According to PET-OMat-S (machine-learned potential), Mo6C2AsP [No. 38] (remark: doubtful: the cell and its end members may not have kept one structure) has an energy relative to the composition-weighted average of Mo3CAs and Mo3CP in their Cmcm forms of 8.445 meV per atom.